First-principles data

Q: What does r2SCAN+rVV10 give for a Sn atom (in C4H14N3Sn; bonded to 3 N, and to O of the surface) of the adsorbed product of the step O-Sn(NMe2)3* + NH3 → O-Sn(NH2)(NMe2)2* + HNMe2 (earlier: Sn(NMe2)4 binds at O-H and loses NMe2 as HNMe2) on hydroxylated α-cristobalite SiO2(101) (single silanols, 4.9 OH/nm²) (θ = 0.61 nm⁻²) (remark: the product may have lower forms)?
A: The shortest bond length Sn-N is 2.02 Å, the longest bond length Sn-N is 2.04 Å, the bond length Sn-O (to the surface) is 1.96 Å and the height above the adsorbate-free surface's top heavy atom is 1.5 Å.

Q: What does LAK give for interstitial H in a stack of amorphous HfO2 between TaN(001) electrodes (3.2 Å inside the electrode from interface 1, 8.0×10¹³ per cm²) (remark: one site in one model)?
A: The Bader charge of the H atom is -0.61 e.

Task: estimate the LAK on r2SCAN geometries result for a Zn atom (bonded to 4 O; 2.45 Å from the defect) at an O vacancy holding two H (charge +2; as one H on metal and a hydroxyl; the missing O was bonded to 3 In and 1 Zn; nearest metals Zn at 2.1 Å, In at 2.1 Å, In at 2.2 Å, In at 2.7 Å and Zn at 2.8 Å) in amorphous In-Zn mixed oxide with a molar In-to-Zn ratio of 1:3 (remark: such values missed their lab check; a learned potential made the glass).
Answer: quadrupole coupling C_Q of ⁶⁷Zn 25.8 MHz

Task: estimate the CCSD(T)//PBE0-D3(BJ) result for the gas-phase reaction TaCl5 → TaCl4 + Cl.
Answer: reaction enthalpy at 298 K 346.9 kJ/mol

Q: What does harmonic transition-state theory on optB88-vdW//rev-vdW-DF2 give for the reaction Al(CH2CHCH2)I2* → Al(CH2CHCH2)I* + I* on Al/Ni-terminated NiAl(110) (remark: the same calculation in rev-vdW-DF2 missed its lab check on barriers)?
A: The log10 of the backward rate constant in s⁻¹ (300 °C, per site at unit coverages) is 10.9 and the log10 of the reaction probability per collision from the gas (300 °C) is 0.0.

Q: What does ωB97M-V//ωB97X-D3(BJ) give for the gas-phase dissociation PMe2(NHtBu)⁺ → PMe2⁺ + NHtBu (remark: not checked against measurements)?
A: The dissociation energy at 0 K is 3.83 eV.

Task: estimate the HSE result for wurtzite Al0.75Sc0.25N co-doped with Ca (8.33% of cation sites) and Zr (8.33% of cation sites) (zero external stress, random alloy modelled by one Al28Sc12Zr4Ca4N48 SQS) (remark: the same calculation in r2SCAN+rVV10 missed its lab check).
Answer: electromechanical coupling kt² 22.6 %

Task: estimate the rev-vdW-DF2 result for CF3CO adsorbed on the Rh(111) surface.
Answer: shortest bond from adsorbate O to surface Rh 2.05 Å, shortest bond from adsorbate C to surface Rh 2.09 Å, O-C bond length within the adsorbate 1.30 Å, C-C bond length within the adsorbate 1.54 Å and longest C-F bond length within the adsorbate 1.36 Å